{"formula": "HfZrAsP", "sg": "R3m, rhombohedral", "xc": "LAK", "density of states within about 0.2 eV of the Fermi level [states/eV per atom]": 0.124}
{"formula": "CaLa₂Al₂", "sg": "Cmmm, orthorhombic", "xc": "vdW-DF-C09", "density of states within about 0.2 eV of the Fermi level [states/eV per atom]": 1.312}
{"formula": "Sn₂Ge₄SiC", "sg": "Fmm2, orthorhombic", "case": "+2.4% strain applied along the [001] axis", "xc": "DFT (PBEsol)", "density of states within about 0.2 eV of the Fermi level [states/eV per atom]": 0.065, "energy relative to the unstrained cell [meV/atom]": 3.470, "uniaxial stress, positive in tension [GPa]": 2.151}
{"formula": "NiAgIn₄", "sg": "P4/mmm, tetragonal", "xc": "OFR2", "density of states within about 0.2 eV of the Fermi level [states/eV per atom]": 0.364}
{"formula": "Ti₆ZnAl", "sg": "Pm3̄, cubic", "xc": "HSEsol", "density of states within about 0.2 eV of the Fermi level [states/eV per atom]": 0.574, "shear modulus (Hill average) [GPa]": 74.92, "Young's modulus (Hill average) [GPa]": 187.3, "elastic constant C11 [GPa]": 234.8, "elastic constant C12 [GPa]": 69.93, "elastic constant C44 [GPa]": 70.29}
{"formula": "AgZnGaAl₂", "sg": "I4mm, tetragonal", "xc": "DFT (r2SCAN)", "density of states within about 0.2 eV of the Fermi level [states/eV per atom]": 0.238, "Drude plasma energy (mean over directions) [eV]": 6.348, "Drude plasma energy (in the basal plane) [eV]": 7.322, "Drude plasma energy (along c) [eV]": 3.698, "resistivity times mean free path, ρλ (mean over directions) [10⁻¹⁶ Ω m²]": 13.75, "resistivity times mean free path, ρλ (in the basal plane) [10⁻¹⁶ Ω m²]": 10.39}
{"formula": "RuCd₂", "sg": "P4/mmm, tetragonal", "xc": "DFT (PBEsol)", "remark": "doubtful", "density of states within about 0.2 eV of the Fermi level [states/eV per atom]": 0.818, "mean Fermi velocity [10⁵ m/s]": 3.773, "spin polarisation near the Fermi level [%]": 9.71}
{"formula": "IrCu", "sg": "P4/nmm, tetragonal", "xc": "hybrid DFT (HSE06)", "density of states within about 0.2 eV of the Fermi level [states/eV per atom]": 0.413, "mean Fermi velocity [10⁵ m/s]": 4.642}
{"formula": "VIr2Zn", "sg": "P4/mmm", "case": "at 8 GPa", "xc": "hybrid DFT (HSE06)", "density of states within about 0.2 eV of the Fermi level [states/eV per atom]": 0.499, "mean Fermi velocity [10⁵ m/s]": 6.127}
{"formula": "Ru₂Cu", "sg": "I4/mmm, tetragonal", "xc": "SOGGA", "density of states within about 0.2 eV of the Fermi level [states/eV per atom]": 0.718, "mean Fermi velocity [10⁵ m/s]": 5.098, "Drude plasma energy (mean over directions) [eV]": 6.567, "Drude plasma energy (in the basal plane) [eV]": 7.177, "Drude plasma energy (along c) [eV]": 5.134, "resistivity times mean free path, ρλ (mean over directions) [10⁻¹⁶ Ω m²]": 6.740}
{"formula": "Ti₄NbC₄", "sg": "I4/m, tetragonal", "xc": "DFT (PBEsol)", "density of states within about 0.2 eV of the Fermi level [states/eV per atom]": 0.418, "shear modulus (Hill average) [GPa]": 161.5, "Young's modulus (Hill average) [GPa]": 391.8, "elastic constant C11 [GPa]": 475.5, "elastic constant C12 [GPa]": 94.07, "elastic constant C13 [GPa]": 105.0}
{"formula": "TaRh₂", "sg": "Cmcm, orthorhombic", "case": "(010) in-plane biaxial strain of -2.4%", "xc": "DFT-LDA", "density of states within about 0.2 eV of the Fermi level [states/eV per atom]": 0.673, "energy relative to the unstrained cell [meV/atom]": 22.48, "mean in-plane stress, positive in tension [GPa]": -10.56}
{"formula": "Y₆Al₂C", "sg": "Fm3̄m, cubic", "xc": "SCAN+rVV10", "remark": "doubtful: the average over energy may be far from the value at the Fermi level itself, and can even change the other way", "density of states within about 0.2 eV of the Fermi level [states/eV per atom]": 0.670}
{"formula": "TiPd₂Cu", "sg": "I4/mmm, tetragonal", "case": "cell parameters taken from HfPd₂Cu", "xc": "DFT (r2SCAN)", "density of states within about 0.2 eV of the Fermi level [states/eV per atom]": 0.505, "mean Fermi velocity [10⁵ m/s]": 3.985, "Drude plasma energy (mean over directions) [eV]": 4.017, "Drude plasma energy (in the basal plane) [eV]": 3.789, "resistivity times mean free path, ρλ (mean over directions) [10⁻¹⁶ Ω m²]": 14.03, "resistivity times mean free path, ρλ (in the basal plane) [10⁻¹⁶ Ω m²]": 16.09}
{"formula": "La₂Zn₃", "sg": "P3̄m1, trigonal", "case": "cell parameters taken from Sr₂Zn₃", "xc": "mTASK", "density of states within about 0.2 eV of the Fermi level [states/eV per atom]": 0.719}
{"formula": "TiTe₃", "sg": "P2₁/m, monoclinic", "case": "under 4 GPa", "xc": "r2SCAN-L", "density of states within about 0.2 eV of the Fermi level [states/eV per atom]": 0.350}
{"formula": "Ce₂Ru₂Zn", "sg": "Immm, orthorhombic", "case": "cell parameters taken from La₂Ru₂Zn", "xc": "vdW-DF-cx", "density of states within about 0.2 eV of the Fermi level [states/eV per atom]": 2.002}
{"formula": "orthorhombic WP₂", "case": "(100) in-plane biaxial strain of -1%", "xc": "mTASK", "density of states within about 0.2 eV of the Fermi level [states/eV per atom]": 0.158}
{"formula": "AlSe", "sg": "Fm3̄m, cubic", "xc": "HSE06+D3(BJ)", "density of states within about 0.2 eV of the Fermi level [states/eV per atom]": 0.384, "mean Fermi velocity [10⁵ m/s]": 9.749, "energy relative to the R3m structure [meV/atom]": 298.6}
{"formula": "CuAl2-type Ta₂Ni", "case": "+3% biaxial (001) strain at constant perpendicular cell length", "xc": "r2SCAN+SOC", "density of states within about 0.2 eV of the Fermi level [states/eV per atom]": 0.881, "energy relative to the unstrained cell [meV/atom]": 44.49, "mean in-plane stress, positive in tension [GPa]": 14.37}
{"formula": "W₂VMo", "sg": "Fm3̄m, cubic", "xc": "DFT (PBEsol)", "density of states within about 0.2 eV of the Fermi level [states/eV per atom]": 0.464, "mean Fermi velocity [10⁵ m/s]": 6.856}
{"formula": "ZrAuCl6", "sg": "P-1", "case": "-2% biaxial strain in the (010) plane", "xc": "optB88-vdW", "density of states within about 0.2 eV of the Fermi level [states/eV per atom]": 0.571, "energy relative to the unstrained cell [meV/atom]": 4.275, "mean in-plane stress, positive in tension [GPa]": -1.420}
{"formula": "PtPd5As", "sg": "P4/mmm", "xc": "SCAN", "density of states within about 0.2 eV of the Fermi level [states/eV per atom]": 0.596}
{"formula": "RuCuGa", "sg": "P4/nmm, tetragonal", "xc": "DFT (r2SCAN)", "density of states within about 0.2 eV of the Fermi level [states/eV per atom]": 0.588}